First-principles data

We ran PBE on NaBeP (space group P4/nmm, #129) and found that its formation enthalpy is -0.5 eV atom⁻¹.

We ran r²SCAN+rVV10 on LaMnPO (space group P4/nmm, #129) and found that its formation enthalpy is -2.3 eV atom⁻¹.